formula & symmetry & system & functional & remark & result \\
\hline
orthorhombic WIr$_{3}$O$_{8}$ & Cmmm, #65 & arsenic substituting for oxygen (site 1 of 3), 1-in-16 replacement & DFT-PBEsol & doubtful: it includes the strain energy of another functional's geometry & substitutional energy 3.5 eV \\
orthorhombic Cu$_{2}$NiSn & Cmcm, #63 & (001) surface, slab thickness = 8.6 Å & DFT-PBEsol & - & density of states N(E) averaged over approximately E$_{F}$ ± 0.2 eV 0.503 states/eV per atom \\
orthorhombic WMoC & P2$_{1}$2$_{1}$2, #18 & - & PET-OMat-S (machine-learned potential) & - & incompressibility 307 GPa \\
WAs & P63mc & - & PET-OMAD-S (machine-learned potential) & - & ΔH$_{f}$ 0.4 eV per atom \\